Calculated properties

With ωB97X-D3(BJ), we obtain for gaseous CuCl(NH2)⁺ (singlet, rearranged, cation of: amidochlorocopper) a net Hirshfeld charge on the Cu atom of 0.68 e and a net Hirshfeld charge on the Cl atom of 0.12 e.
Calculations on gaseous Cu(NMe2)⁺ (doublet, cation of: (dimethylamido)copper) with ωB97X-D3(BJ) (remark: a structure keeps a stray imaginary mode) yield a net Hirshfeld charge on the Cu atom of 0.68 e, a Hirshfeld partial charge of the N(CH3)2 ligand of 0.32 e, a Hirshfeld spin population on the Cu atom of 0.06 and an integrated spin density on the dimethylamido moiety (Hirshfeld partitioning) of 0.93.
With ωB97X-D3(BJ), we obtain for gaseous CuCp(PF3) (name: (cyclopentadienyl)(trifluorophosphine)copper) a net Hirshfeld charge on the Cu atom of 0.34 e, a Cp ligand charge (Hirshfeld) of -0.35 e and a Hirshfeld charge on the PF3 ligand of 0.00 e.
Calculations on gaseous Cu(acac)(NH3) (name: (acetylacetonato)(ammine)copper) with ωB97X-D3(BJ) yield a net Hirshfeld charge on the Cu atom of 0.30 e, a net Hirshfeld charge on the acetylacetonato ligand of -0.49 e and a Hirshfeld charge on the NH3 ligand of 0.19 e.